Calculated properties

According to PET-OMAD-S (machine-learned potential), BeCd2SeTe3Zn (Cm) has a S-wave velocity of the polycrystalline material of 1.840 km s⁻¹ and a θ_D from the mean sound velocity of 202.4 K.
At the DFT (r2SCAN) level, Ag6Hf3Ti2Zr (Cmm2) shows a S-wave velocity of the polycrystalline material of 2.296 km s⁻¹ and a θ_D from the mean sound velocity of 288.4 K.
At the PET-OMat-S (machine-learned potential) level, CdIn2SnAs2P2 (Fmm2) shows a S-wave velocity of the polycrystalline material of 2.338 km s⁻¹ and a θ_D from the mean sound velocity of 255.4 K.
According to PET-OMat-S (machine-learned potential), CGe3Si9Sn (Cm) has a S-wave velocity of the polycrystalline material of 3.830 km s⁻¹ and a θ_D from the mean sound velocity of 464.7 K.
According to DFT (r2SCAN), Ni2Sc5YZn4 (C2/m) has a S-wave velocity of the polycrystalline material of 2.852 km s⁻¹ and a θ_D from the mean sound velocity of 360.9 K.
At the MEAM (force field) level, Co4CrFe3 (Fmm2) shows a S-wave velocity of the polycrystalline material of 2.975 km s⁻¹ and a θ_D from the mean sound velocity of 441.5 K.
According to SevenNet-0 (machine-learned potential), Ir2Se5TeV (Cm) has a S-wave velocity of the polycrystalline material of 1.661 km s⁻¹ and a θ_D from the mean sound velocity of 201.7 K.
According to MACE-MPA-0+D3(BJ) (machine-learned potential), ZnHg5Te6 (P31m) has a S-wave velocity of the polycrystalline material of 1.304 km s⁻¹ and a θ_D from the mean sound velocity of 134.8 K.